Simulation summary

r2SCAN meta-GGA predicts that tetragonal BaZn₃Si [I4mm] has a density of states within about 0.2 eV of the Fermi level of 0.377 states/eV per atom, a Drude plasma energy (mean over directions) of 5.028 eV, a Drude plasma energy (in the basal plane) of 5.146 eV, a Drude plasma energy (along c) of 4.783 eV, a resistivity times mean free path, ρλ (mean over directions) of 14.78 10⁻¹⁶ Ω m² and a resistivity times mean free path, ρλ (in the basal plane) of 13.58 10⁻¹⁶ Ω m².

HSE12s predicts that TaWMoC3 [R3] has a calculated band gap of 0.00 eV.

r2SCAN meta-GGA gives HP-LaPdSn a volume of 24.0 Å³/atom.

PET-OMat-S (machine-learned potential) gives orthorhombic MgY₃N [Pmmm] a lowest optical phonon at the zone centre (negative if imaginary) of 102.0 cm⁻¹.

SCAN+rVV10 predicts that Ge2S3 [R-3m] has a density of states within about 0.2 eV of the Fermi level of 0.305 states/eV per atom.

MACE-MPA-0 (machine-learned potential) predicts that hexagonal LaZrNi₄Ga₂ [P6̄m2] has an elastic constant C44 of 39.40 GPa, a Poisson's ratio (Hill average) of 0.312, a longitudinal speed of sound in a polycrystal of 4.484 km/s, a transverse speed of sound in a polycrystal of 2.342 km/s and an elastic Debye temperature of 307.8 K.

DFT (PBEsol) predicts that K4Ta3NbO12 [Im-3m] has a Poisson's ratio (Hill average) of 0.239, a longitudinal speed of sound in a polycrystal of 7.556 km/s, a transverse speed of sound in a polycrystal of 4.427 km/s and an elastic Debye temperature of 627.0 K.

PBEsol+SOC predicts that MgVI4 [P2/m] has a largest spin moment on one atom of 2.609 μB and a largest orbital moment on one atom, in size of 0.031 μB.